| Formula | Symmetry | Method | Result |
|---|---|---|---|
| RbYHgTe3 (rubidium yttrium mercury telluride) | Cmcm | r²SCAN+rVV10 | mean Rb Bader volume 29.0 Å³; mean Y Bader volume 16.5 Å³; mean Hg Bader volume 26.5 Å³; mean Te Bader volume 45.7 Å³ |
| Cs2NbSCl5 | I4mm | r²SCAN+rVV10 | mean Cs Bader volume 35.1 Å³; mean Nb Bader volume 11.3 Å³; mean S Bader volume 31.8 Å³; mean Cl Bader volume 30.6 Å³ |
| intermetallic CaHfTiPt2 | I-4m2 | DFT (r2SCAN) | mean Ca Bader volume 14.5 Å³; mean Hf Bader volume 15.6 Å³; mean Ti Bader volume 11.9 Å³; mean Pt Bader volume 32.5 Å³ |
| intermetallic Ba4Rh | Cmce | r²SCAN+rVV10 | mean Ba Bader volume 52.4 Å³; mean Rh Bader volume 45.0 Å³ |
| CsNaSnBr6 (cesium sodium tin bromide) | P312 | r²SCAN+rVV10 | mean Cs Bader volume 39.8 Å³; mean Na Bader volume 9.3 Å³; mean Sn Bader volume 14.6 Å³; mean Br Bader volume 41.4 Å³ |
| intermetallic Ca5Zn4In | P4/mmm | DFT (r2SCAN) | mean Ca Bader volume 15.5 Å³; mean Zn Bader volume 33.5 Å³; mean In Bader volume 40.3 Å³ |
| CuSe2O5 | Pbcn | r²SCAN+U | mean Cu Bader volume 9.4 Å³; mean Se Bader volume 13.4 Å³; mean O Bader volume 13.8 Å³ |
| Sr4AsSe2Cl | I4/mmm | r²SCAN+rVV10 | mean Sr Bader volume 19.9 Å³; mean As Bader volume 45.4 Å³; mean Se Bader volume 41.8 Å³; mean Cl Bader volume 33.8 Å³ |